[DD-PBE0 on HSE06 geometries] α-Al2O3 [R-3c], In on Al's site, charge -1, spin 1/2, about C3 symmetry, nucleus: O with 4 Al at 1.80 to 2.03 Å, 4.23 Å from the atom with the most spin, mean of 3 alike (remark: this charge is never the stable one; the sign means little, as η is near 1): quadrupole coupling eQVzz/h of ¹⁷O = -2.28 MHz
[r2SCAN on HSE06 geometries] monoclinic HfO2 [P21/c], S on O's site, charge +3, spin 1/2, on the O site with 3 Hf at a mean 2.08 Å, about C1 symmetry, nucleus: O with 1 S at 1.70 Å and 3 Hf at 2.21 to 2.33 Å, 1.7 Å from the atom with the most spin (remark: this charge is never the stable one): quadrupole coupling eQVzz/h of ¹⁷O = -7.35 MHz, net spin on the atom (in its Voronoi cell) = 0.137 electrons